First-principles data

## monoclinic hafnium dioxide [P2₁/c, monoclinic], complex formed by substitutional C on the O site and substitutional Nb on the Hf site (CO–NbHf), charge -2, spin 1/2, on the O site with 4 Hf at a mean 2.20 Å, about C1 symmetry, nucleus: Hf with 7 O at 2.05 to 2.27 Å, 3.43 Å from the atom with the most spin
r2SCAN on HSE06 geometries results
remark: hardly checked against measurements for such a metal; the isotropic part lacks core polarization
A_iso(¹⁷⁷Hf): 10.2 MHz
¹⁷⁷Hf anisotropic hyperfine parameter b (A∥ = a + 2b): -0.22 MHz